{"formula": "MgGa2O4(001) (spinel type) covered by Ru(0001)", "xc": "r²SCAN+rVV10", "remark": "this method failed a lab check: a work of adhesion's change between two substrates", "work of separation [J/m²]": 1.31, "work of adhesion (at most twice the metal's surface energy) [J/m²]": 1.31, "contact angle [degrees]": 127}
{"formula": "RbGeI3(110) [Pm-3m]/Ge(110) [Fd-3m] stack", "xc": "r²SCAN+rVV10 with HSE06 band edges", "valence offset (film less substrate) [eV]": 0.453, "conduction offset (film less substrate) [eV]": 0.140}
{"formula": "Sr4P2O(101) [I4/mmm] on top of CdZnTe2(001) [P-4m2] [zincblende (100)], lattice match 2", "xc": "r²SCAN+rVV10", "work of separation [J/m²]": 1.05, "shortest distance across [Å]": 2.27, "interface dipole [eV]": -2.08}
{"formula": "film of TiSi2(001) [Cmcm] on MoS2(0001) [P6_3/mmc]", "xc": "r²SCAN+rVV10 with HSE06 band edges", "remark": "this method failed a lab check: a barrier's change between two metals on one substrate", "electron barrier [eV]": 0.393, "hole barrier [eV]": 1.05}
{"formula": "Cu2Al3", "sg": "P-3m1, no. 164", "case": "(01-11)-oriented surface", "xc": "r²SCAN", "work function [eV]": 4.23}
{"formula": "SrHBr(001) [P4/nmm] on top of Nb2Se9(001) [P-1]", "xc": "r²SCAN+rVV10", "work of separation [J/m²]": 0.108, "shortest distance across [Å]": 3.41, "interface dipole [eV]": 0.247}
{"formula": "Ba2CuScO4", "sg": "P4/mmm", "xc": "r²SCAN", "shear modulus [GPa]": 39, "Young's modulus [GPa]": 103}
{"formula": "Pnma GaO2H(100) on F-43m CdSe(110)", "xc": "r²SCAN+rVV10", "work of separation [J/m²]": 0.587, "shortest distance across [Å]": 2.33, "interface dipole [eV]": 0.0258}
{"formula": "In0.375Al0.625P/In0.5625Al0.4375P on In0.5625Al0.4375P(001)", "xc": "HSE06+SOC", "electron barrier from the first layer into the second [eV]": 0.162, "hole barrier from the first layer into the second [eV]": -0.0238, "calculated first layer's gap [eV]": 2.05, "calculated second layer's gap [eV]": 2.19}
{"formula": "P63mc CdS(11-20) on Cmcm Al2TiO5(011)", "xc": "r²SCAN+rVV10 with HSE06 band edges", "valence offset (film less substrate) [eV]": 1.91, "conduction offset (film less substrate) [eV]": -0.618}
{"formula": "Au(110) [Fm-3m] on top of Rh2S3(100) [Pbcn], lattice match 2", "xc": "r²SCAN+rVV10", "shortest distance across [Å]": 2.36, "interface dipole [eV]": -0.101}
{"formula": "Fd-3m Mg2GeO4(110) on P4mm BaTiO3(110)", "xc": "r²SCAN+rVV10 with HSE06 band edges", "valence offset (film less substrate) [eV]": -0.444, "conduction offset (film less substrate) [eV]": 1.52}
{"formula": "interface of BaTiO3 with Ba0.5Pb0.5Sn0.25Ti0.75O3, pseudomorphic on Ba0.5Pb0.5Sn0.25Ti0.75O3(001)", "xc": "a dielectric-dependent hybrid+SOC", "hole barrier from the first layer into the second [eV]": -0.337, "calculated first layer's gap [eV]": 3.18, "calculated second layer's gap [eV]": 2.89}
{"formula": "Rb2HfTe3O12", "sg": "R-3m", "case": "(01-12) surface", "xc": "r²SCAN", "surface energy [J/m²]": 1.05}
{"formula": "HfTe3(001) [P2_1/m] on top of Nb2AlC(0001) [P6_3/mmc]", "xc": "r²SCAN+rVV10", "work of separation [J/m²]": 2.29, "shortest distance across [Å]": 2.73, "contact potential [eV]": -0.00469}
{"formula": "NaCl(110) [Fm-3m]/Cu3VS4(110) [P-43m] stack, lattice match 2", "xc": "r²SCAN+rVV10 with HSE06 band edges", "valence offset (film less substrate) [eV]": -2.82, "conduction offset (film less substrate) [eV]": 1.86}
{"formula": "film of Al(110) [Fm-3m] on OsSi(110) [P2_13]", "xc": "r²SCAN+rVV10 with HSE06 band edges", "remark": "this method failed a lab check: a barrier's change between two metals on one substrate", "electron barrier [eV]": 0.612, "hole barrier [eV]": 0.182}
{"formula": "Pm-3n Nb3Au(100) on Pnma CaMnO3(010)", "xc": "r²SCAN+rVV10", "remark": "this method failed a lab check: work of separation", "work of separation [J/m²]": 5.70}
{"formula": "Pnma LaAsTe(001) on R-3m CuAlO2(01-12)", "xc": "r²SCAN+rVV10 with HSE06 band edges", "valence offset (film less substrate) [eV]": 1.99, "conduction offset (film less substrate) [eV]": -1.06}
{"formula": "P6/mmm ScB2(10-11) on P6/mmm TaB2(10-11)", "xc": "r²SCAN+rVV10", "work of separation [J/m²]": 5.67, "shortest distance across [Å]": 1.76, "contact potential [eV]": -0.699}
{"formula": "P6/mmm NbB2(10-11) on R-3m GeSb2Te4(0001)", "xc": "r²SCAN+rVV10", "shortest distance across [Å]": 2.42, "interface dipole [eV]": 0.102}
{"formula": "interface of SrHfO3 with CaHfO3, pseudomorphic on KTaO3(001)", "xc": "a dielectric-dependent hybrid+SOC", "hole barrier from the first layer into the second [eV]": -0.0602, "calculated first layer's gap [eV]": 6.31, "calculated second layer's gap [eV]": 6.70}
{"formula": "Fm-3m Al(111) on P212121 GeF2(101)", "xc": "r²SCAN+rVV10", "shortest distance across [Å]": 1.78, "interface dipole [eV]": -0.601}
{"formula": "NiSb(10-11) [P6_3/mmc] on top of TaN(100) [Fm-3m], lattice match 2", "xc": "r²SCAN+rVV10", "work of separation [J/m²]": 2.36, "shortest distance across [Å]": 1.92, "contact potential [eV]": 1.35}
{"formula": "I41md TaP(101) on F-43m BeTe(100), fit 2", "xc": "r²SCAN+rVV10", "remark": "this method failed a lab check: work of separation", "work of separation [J/m²]": 1.43}
{"formula": "R-3m NaHoS2(10-11) on Pnma Ca2Si(001)", "xc": "r²SCAN+rVV10", "work of separation [J/m²]": 0.844, "shortest distance across [Å]": 2.68, "interface dipole [eV]": 0.171}
{"formula": "ScSi(111) [Cmcm] on top of CdCN2(01-12) [R-3m]", "xc": "r²SCAN+rVV10", "remark": "this method failed a lab check: work of separation", "work of separation [J/m²]": 1.18}
{"formula": "Ti2InN(0001) [P6_3/mmc] on top of LaAlO3(110) [Pm-3m]", "xc": "r²SCAN+rVV10", "shortest distance across [Å]": 2.08, "interface dipole [eV]": 1.95}
{"formula": "KLaS2(0001) [R-3m] on top of WSe2(0001) [P6_3/mmc]", "xc": "r²SCAN+rVV10", "work of separation [J/m²]": 0.202, "shortest distance across [Å]": 3.29, "interface dipole [eV]": -1.10}
{"formula": "Pnma Cr3C2(100) on P63/mmc MoSe2(0001)", "xc": "r²SCAN+rVV10", "shortest distance across [Å]": 2.31, "interface dipole [eV]": -0.130}
{"formula": "film of MoO2(010) [P2_1/c] on In6WO12(0001) [R-3]", "xc": "r²SCAN+rVV10 with HSE06 band edges", "remark": "this method failed a lab check: a barrier's change between two metals on one substrate", "electron barrier [eV]": 0.332, "hole barrier [eV]": 3.39}
{"formula": "GdTaO4(11-1) [P2/c] on top of Ag2GeS3(100) [Cmc2_1]", "xc": "r²SCAN+rVV10", "work of separation [J/m²]": 0.367, "shortest distance across [Å]": 2.44, "interface dipole [eV]": -0.0159}